Simulation summary

SrPdZnGa (space group R3m, no. 160) was studied in GGA-PBEsol, where its direction-averaged ρλ equals 15.82 10⁻¹⁶ Ω m², its ρλ perpendicular to the c-axis equals 12.96 10⁻¹⁶ Ω m², its c-axis resistivity–mean free path product equals 28.26 10⁻¹⁶ Ω m², its Poisson's ratio (Hill) equals 0.329, its longitudinal wave velocity of the polycrystalline aggregate equals 3.799 km s⁻¹ and its S-wave velocity of the polycrystalline material equals 1.918 km s⁻¹. Within GGA-PBEsol, V2In (space group I4/mmm) is found to have a direction-averaged ρλ of 12.07 10⁻¹⁶ Ω m², a ρλ perpendicular to the c-axis of 8.781 10⁻¹⁶ Ω m², a c-axis resistivity–mean free path product of 47.94 10⁻¹⁶ Ω m², a Poisson's ratio (Hill) of 0.243, a longitudinal wave velocity of the polycrystalline aggregate of 5.898 km s⁻¹ and a S-wave velocity of the polycrystalline material of 3.435 km s⁻¹.